Compound  System  Method  Energy of the slab's highest occupied state with respect to vacuum prior to reaction [eV]  Slab ε_LUMO referenced to the vacuum level (before reaction) [eV]  Δμz per cell at the TS relative to the surface before reaction (z along the outward normal) [e Å]  Hirshfeld charge on the reacting H atom in the transition state [e]
low-cristobalite SiO2(101) carrying 4.9 single (Q³) SiOH groups per 100 Å²  reaction O-H* + Ti(C5Me5)(OMe)3 → O-Ti(OMe)3* + C5Me5H (first ligand exchange), 1.63 nm² supercell  r2SCAN+rVV10  -8.31  -1.60  1.06  0.04